Calculated properties

formula; space group; theory; formation enthalpy [eV per atom]
LaNiCuSi2; P4/nmm; r2SCAN+rVV10; -0.7
Sr4CaTe5; I4/mmm; HSE06 hybrid DFT; -1.9